{"compound": "Si0.5Ge0.5(100)(2×1) with two H per dimer (one on each atom)", "system": "etch step (*Ge)2(*SiH)Ge• + F2(g) → (*Ge)2(*SiH)GeF + F(g) (the dangling bond taking F from F2), cell area 1.22 nm²", "method": "r2SCAN+rVV10", "remark": "one random arrangement of the alloy; other bonds change too", "zero-point correction to the reaction energy (from the separated reactants to the separated products) [eV]": -0.01}
{"compound": "anatase TiO2 (I41/amd) with Hf on 1.56% of the Ti sites (4.6×10²⁰ cm⁻³)", "system": "periodic array of neutral dopants, at the undoped r2SCAN lattice, no spin-orbit coupling", "method": "r²SCAN", "remark": "not checked against measurements", "band velocity relative to the undoped band's (corrected for the array's band folding, conduction band, at the level that one electron per dopant would reach)": 1, "spectral weight kept by the unfolded band (conduction band, at the level that one electron per dopant would reach) [%]": 98, "share of the band on Hf (conduction band, at the level that one electron per dopant would reach) [%]": 0.1, "share of the band on the replaced atom before doping (conduction band, at the level that one electron per dopant would reach) [%]": 1.5}
{"compound": "monoclinic HfO2", "system": "Al at the Hf position paired with S at the O position (AlHf–SO), charge +3, on the O site with 3 Hf at 2.04 to 2.14 Å, atom: S with 2 O at 1.57 to 1.61 Å, 1 Al at 2.30 Å and 2 Hf at 2.68 to 3.32 Å, part of the defect", "method": "HSE06 ΔSCF on r2SCAN geometries", "remark": "such values missed their lab check, which had only other elements", "core-level S 2p binding-energy shift (relative to S on O's site at charge 0) [eV]": 6.15}
{"compound": "vacant O site near the boundary between non-crystalline La2O3 and non-crystalline HfO2", "system": "0.4 Å deep in a-HfO2 from interface 2, bonded to 3 Hf and 1 La, for EF at the valence band edge of a-La2O3 and O2 molecules as the reservoir", "method": "HSE06", "remark": "one site in one model; not converged with the cell's size; not checked against measurements", "formation energy (charge +1) [eV]": 2.89, "formation energy (charge -2) [eV]": 14.84}
{"compound": "wurtzite ZnO(10-10) fluorinated to 11.9 F/nm²", "system": "surface Zn atom (bonded to O and 2 F, and to O of the adsorbate; 0.9 Å below the adsorbate-free surface's top heavy atom; one of 2 alike) beside reacted acetylacetone (enol) (split into C5H7O2 (on Zn) and H (on O)), 0.75 nm⁻² coverage", "method": "PBEsol ΔSCF on r2SCAN+rVV10 geometries", "remark": "its lab check passed, but had no case like this; the surface is metastable, as it has a lower form; other products may be lower", "core-level Zn 2p3/2 binding-energy shift (relative to the substrate's own line) [eV]": -0.05}
{"compound": "amorphous Ga-Zn oxide (Ga:Zn = 5:1)", "system": "Ga atom (bonded to 4 O at 1.81 to 1.96 Å), defect-free, quenched sample 5", "method": "HSE06 on r2SCAN geometries", "remark": "such values missed their lab check; a learned potential made the glass", "quadrupole coupling C_Q of ⁷¹Ga [MHz]": -19.8}
{"compound": "V2N", "space_group": "P-31m, no. 162", "system": "Ir at the vanadium position (Ir_V)", "method": "r²SCAN", "remark": "not checked against measurements", "solution energy (against bulk Ir and bulk V) [eV]": 2.79}
{"compound": "argutite (GeO2)", "system": "Ti interstitial defect (Ti_i)", "method": "DD-RSH-CAM", "remark": "a lower state may be missing; this method missed its lab check on levels", "zero phonon line (hole capture at charge +3) [eV]": 3.13, "relaxation energy (hole capture at charge +3) [eV]": 1.71, "mean phonon energy (hole capture at charge +3) [meV]": 66, "classical barrier to nonradiative capture (hole capture at charge +3) [eV]": 0.30, "emission peak if radiative (hole capture at charge +3) [eV]": 1.43, "emission width at 300 K (hole capture at charge +3) [eV]": 0.85}
{"compound": "tetragonal (P42/nmc) Hf0.5Zr0.5O2 with La on 9.38% of the cation sites and V on 9.38% of the cation sites", "system": "stress-free, one quasi-random Hf13Zr13La3V3O64 cell", "method": "LDA", "remark": "the same calculation in r2SCAN+rVV10 missed its lab check; the tetragonal cell is distorted, and is tetragonal only on average", "mean static permittivity (at fixed strain)": 33.4, "lowest principal static permittivity (at fixed strain)": 25.6, "middle principal static permittivity (at fixed strain)": 34.3, "highest principal static permittivity (at fixed strain)": 40.2}
{"compound": "hydroxylated monoclinic ZrO2(-111), with 4.5 bridging OH per nm²", "system": "surface Zr atom (bonded to 7 O, and to O of the adsorbate; 1.7 Å below the adsorbate-free surface's top heavy atom) beside adsorbed atomic O, coverage 0.75 per nm²", "method": "PBEsol ΔSCF on r2SCAN+rVV10 geometries", "remark": "its lab check passed, but had no case like this; a bond of the surface opens; less sure for a transition metal in a compound", "core-level Zr 3d5/2 binding-energy shift (relative to the substrate's own line) [eV]": 0.17}
{"compound": "one oxygen atom on suspended monolayer 1H-WSe2 with a single top-side selenium vacancy", "system": "as landed from underneath", "method": "r2SCAN+rVV10", "calculated gap between the filled and empty levels at Γ (in a periodic sheet of 80 atoms) [eV]": 1.27}
{"compound": "wurtzite AlN", "space_group": "P63mc", "system": "B on Al's site next to Zr on Al's site, charge -1, spin 1, about Cs symmetry, nucleus: N with 1 B at 1.45 Å, 2 Al at 1.91 Å and 1 Zr at 2.13 Å, 2.13 Å from the atom with the most spin", "method": "r2SCAN on HSE06 geometries", "remark": "sensitive to the k-mesh; the sign means little, as η is near 1", "quadrupole coupling eQVzz/h of ¹⁴N [MHz]": -0.65}